HSE predicts that a copper-on-gold substitution (Cu$_{Au}$) in A15 AuTa$_{3}$ (1 in 8) has a substitution energy E$_{sub}$ of 0.5 eV.
r²SCAN gives a neutral vacant oxygen site (Va$_{O}$) in ZnMg$_{3}$O$_{4}$ [P$\bar{4}$3m, #215] (32-atom cell, from the pure elements) a formation energy E$_{f}$ of 6.0 eV.